DFT results

PbSnSSe (No. 10), under uniaxial strain of -1.5% in the [100] direction, other dimensions fixed
functional: GGA-PBEsol
energy difference ΔE with respect to the unstrained lattice: 1.840 meV/atom
applied uniaxial stress (σ > 0 for tension): -1.535 GPa

manganese iron boride (MnFeB$_{2}$) (No. 38), +4.5% (001) biaxial strain
functional: MACE-MPA-0 (machine-learned potential)
energy difference ΔE with respect to the unstrained lattice: 36.21 meV/atom
half-trace of the in-plane stress tensor (compression negative): 14.98 GPa

BeCdSeTe (No. 25), +1.5% (100) biaxial strain
functional: PET-MAD-S 1.6 (machine-learned potential)
energy difference ΔE with respect to the unstrained lattice: 3.825 meV/atom
half-trace of the in-plane stress tensor (compression negative): 1.605 GPa

ordered In$_{0.5}$Ga$_{0.5}$P$_{0.5}$As$_{0.5}$ (No. 25), uniaxial strain ε = -3.6% along [001]
functional: vdW-DF-C09
energy difference ΔE with respect to the unstrained lattice: 5.971 meV/atom
applied uniaxial stress (σ > 0 for tension): -2.097 GPa

AlB2N3 (Imm2), -1% uniaxial strain along [010]
functional: PET-OMAD-S (machine-learned potential)
energy difference ΔE with respect to the unstrained lattice: 1.239 meV/atom
applied uniaxial stress (σ > 0 for tension): -5.580 GPa

ordered CaS$_{0.25}$Se$_{0.75}$ (No. 65), -3.6% (001) biaxial strain
functional: PET-OMAD-S (machine-learned potential)
energy difference ΔE with respect to the unstrained lattice: 23.13 meV/atom
half-trace of the in-plane stress tensor (compression negative): -4.445 GPa

Mg4ZnO5 (I4/m), +1.5% biaxial strain in the (100) plane, other dimensions held
functional: GGA-PBEsol
energy difference ΔE with respect to the unstrained lattice: 4.652 meV/atom
half-trace of the in-plane stress tensor (compression negative): 5.474 GPa

gallium aluminum nitride (GaAl$_{2}$N$_{3}$) (No. 44), uniaxial strain ε = +1.5% along [001]
functional: r²SCAN
energy difference ΔE with respect to the unstrained lattice: 1.383 meV/atom
applied uniaxial stress (σ > 0 for tension): 2.944 GPa

indium gallium aluminum nitride (In$_{3}$GaAl$_{2}$N$_{6}$) (No. 156), +2.4% biaxial strain in (0001), no Poisson relaxation
functional: GGA-PBEsol
energy difference ΔE with respect to the unstrained lattice: 16.32 meV/atom
half-trace of the in-plane stress tensor (compression negative): 7.925 GPa

B20 CoSi, under uniaxial strain of +3% in the [111] direction, other dimensions fixed
functional: MACE-MPA-0 (machine-learned potential)
energy difference ΔE with respect to the unstrained lattice: 12.00 meV/atom
applied uniaxial stress (σ > 0 for tension): 11.37 GPa

TeSe2 (R-3m), +3% biaxial strain in the (0001) plane
functional: CHGNet 0.3.0+D3(BJ) (machine-learned potential)
remark: doubtful: it relaxed to a cell whose proportions differ from the given one's by over 8%
energy difference ΔE with respect to the unstrained lattice: 3.180 meV/atom
half-trace of the in-plane stress tensor (compression negative): 0.664 GPa

gallium tin antimonide (GaSnSb) (No. 164), uniaxial strain ε = +3% along [1$\bar{1}$00]
functional: HSE
energy difference ΔE with respect to the unstrained lattice: 6.069 meV/atom
applied uniaxial stress (σ > 0 for tension): 2.080 GPa

indium aluminum oxide (InAlO$_{3}$) (No. 160), -2.4% (11$\bar{2}$0) biaxial strain
functional: GGA-PBEsol
energy difference ΔE with respect to the unstrained lattice: 12.36 meV/atom
half-trace of the in-plane stress tensor (compression negative): -7.195 GPa

InGa2AlAs4 (Amm2), -2% uniaxial strain along [100]
functional: r²SCAN
energy difference ΔE with respect to the unstrained lattice: 3.342 meV/atom
applied uniaxial stress (σ > 0 for tension): -2.240 GPa

strontium aluminum telluride (SrAl$_{2}$Te$_{4}$) (No. 97), -2.25% biaxial strain in (001), no Poisson relaxation
functional: MACE-MPA-0 (machine-learned potential)
energy difference ΔE with respect to the unstrained lattice: 5.844 meV/atom
half-trace of the in-plane stress tensor (compression negative): -1.294 GPa

monoclinic Cl4 In1 K2 Rb1 (#10), +1.5% biaxial strain in the (001) plane
functional: GGA-PBEsol
energy difference ΔE with respect to the unstrained lattice: 0.959 meV/atom
half-trace of the in-plane stress tensor (compression negative): 0.320 GPa

rhombohedral LiNbO$_{3}$ (No. 161), uniaxial strain ε = -1.2% along [0001]
functional: PET-OMat-S (machine-learned potential)
energy difference ΔE with respect to the unstrained lattice: 0.878 meV/atom
applied uniaxial stress (σ > 0 for tension): -2.112 GPa

Ga$_{7}$N$_{2}$P$_{2}$As$_{3}$ (No. 160), +1.5% (0001) biaxial strain
functional: HSE
energy difference ΔE with respect to the unstrained lattice: 4.873 meV/atom
half-trace of the in-plane stress tensor (compression negative): 2.709 GPa

indium sulfide (InS) (No. 58), +0.5% (100) biaxial strain
functional: r2SCAN+rVV10
energy difference ΔE with respect to the unstrained lattice: 0.236 meV/atom
half-trace of the in-plane stress tensor (compression negative): 0.319 GPa

rubidium indium selenide (RbInSe) (No. 63), uniaxial strain ε = +2% along [010]
functional: LDA
energy difference ΔE with respect to the unstrained lattice: 1.771 meV/atom
applied uniaxial stress (σ > 0 for tension): 0.872 GPa

AlB$_{7}$N$_{8}$ (No. 156), -1% (0001) biaxial strain
functional: PET-OMat-S (machine-learned potential)
energy difference ΔE with respect to the unstrained lattice: 3.781 meV/atom
half-trace of the in-plane stress tensor (compression negative): -9.499 GPa

β-BeO, uniaxial strain ε = +3% along [100]
functional: MACE-MPA-0+D3(BJ) (machine-learned potential)
energy difference ΔE with respect to the unstrained lattice: 5.570 meV/atom
applied uniaxial stress (σ > 0 for tension): 8.357 GPa

titanium oxide (TiO$_{2}$) (No. 33), uniaxial strain ε = -1% along [010]
functional: GGA-PBEsol
energy difference ΔE with respect to the unstrained lattice: 0.263 meV/atom
applied uniaxial stress (σ > 0 for tension): -0.344 GPa

YNbN2 (P63/mmc), +4.5% biaxial strain in the (0001) plane
functional: GGA-PBEsol
energy difference ΔE with respect to the unstrained lattice: 73.24 meV/atom
half-trace of the in-plane stress tensor (compression negative): 20.59 GPa

SrCaNI (No. 164), -1.5% biaxial strain in (0001), no Poisson relaxation
functional: AM05
energy difference ΔE with respect to the unstrained lattice: 4.538 meV/atom
half-trace of the in-plane stress tensor (compression negative): -2.067 GPa

Zn2Cd4SeTe5 (P3m1), +3% biaxial strain in the (0001) plane, other dimensions held
functional: r²SCAN
energy difference ΔE with respect to the unstrained lattice: 16.89 meV/atom
half-trace of the in-plane stress tensor (compression negative): 2.648 GPa

HgCN$_{2}$ (No. 14), -1.5% (010) biaxial strain
functional: rVV10
energy difference ΔE with respect to the unstrained lattice: 1.502 meV/atom
half-trace of the in-plane stress tensor (compression negative): -1.040 GPa

In7As2Sb5 (R3m), -0.75% uniaxial strain along [11-20]
functional: r²SCAN
energy difference ΔE with respect to the unstrained lattice: 0.316 meV/atom
applied uniaxial stress (σ > 0 for tension): -0.438 GPa

rhombohedral KNbO3 (R3m), +1% uniaxial strain along [1-100]
functional: AM05
remark: doubtful: the cells may differ in a second way, such as a distortion that only some of them made, so their differences needn't come from the stated change
energy difference ΔE with respect to the unstrained lattice: 0.132 meV/atom
applied uniaxial stress (σ > 0 for tension): 0.519 GPa

MgLiCuSnS$_{4}$ (No. 82), +3% (001) biaxial strain
functional: SevenNet-l3i5 (machine-learned potential)
energy difference ΔE with respect to the unstrained lattice: 6.438 meV/atom
half-trace of the in-plane stress tensor (compression negative): 1.540 GPa

Lu$_{2}$BiSbO$_{6}$ (No. 146), -1% (0001) biaxial strain
functional: MS-B86bl
energy difference ΔE with respect to the unstrained lattice: 1.885 meV/atom
half-trace of the in-plane stress tensor (compression negative): -1.253 GPa

Cs3RbTe2 (P-4m2), +1.5% biaxial strain in the (001) plane, other dimensions held
functional: LDA
energy difference ΔE with respect to the unstrained lattice: 2.122 meV/atom
half-trace of the in-plane stress tensor (compression negative): 0.437 GPa